First-principles data

a shorted capacitor of polar (Pca21) Hf0.5Zr0.5O2 (001) between Mo(110) electrodes, 8 cation planes thick, ordered alloy, bcc Mo strained to fit the film, abrupt single-domain model, polarization counted from cubic fluorite, with Y in place of all the outermost cations and 1/2 O removed for each outermost cation at its top interface, polarized away from the top interface by RPBE on r2SCAN+rVV10 geometries (remark: not checked against measurements) → shift of the top interface's electron barrier from the stoichiometric interface's 1.35 eV
short-circuited W(110)/Pca2_1-Hf$_{0.5}$Zr$_{0.5}$O$_{2}$(001)/W(110) heterostructure, 8 cation planes thick, ordered alloy, bcc W strained to fit the film, abrupt single-domain model, polarization counted from cubic fluorite, with Nb in place of all the outermost cations and 1/2 O added for each outermost cation at its top interface, polarized toward the top interface by LDA on r2SCAN+rVV10 geometries (remark: not checked against measurements) → shift of the top interface's electron barrier from the stoichiometric interface's -0.31 eV